First-principles data

## the reaction Ru(CH2CHCHCH2)(PhEt)(g) + 11/2 O2(g) → Ru(s) + PhEt(g) + 4 CO2(g) + 3 H2O(g), PhEt: ethylbenzene
CCSD(T) with measured sublimation enthalpies results
ΔrH(298 K): -25.73 eV

## the reaction MoH2(EtCp)2(g) + 2 NH3(g) → Mo(s) + 6 C2H4(g) + 2 HCN(g)
ωB97M(2) with measured sublimation enthalpies results
remark: the same calculation in ωB97M-V missed its lab check
ΔrH(298 K): 5.88 eV

## reaction RhCp(CO)2(g) + 5/2 O3(g) → Rh(s) + 3/4 CpH(g) + CO2(g) + 9/4 CO(g) + 5/2 O2(g) + 1/4 H2O(g)
CCSD(T) with measured sublimation enthalpies results
ΔrH(298 K): -8.35 eV

## reaction Ir(MeCp)(chd)(g) + 3/16 chd(g) → Ir(s) + cyclo[C(CH2)CHCHCHCH](g) + C6H6(g) + 9/8 CH4(g), chd: 1,3-cyclohexadiene
ωB97M(2) with measured sublimation enthalpies results
remark: the same calculation in ωB97M-V missed its lab check
ΔrH(298 K): 0.60 eV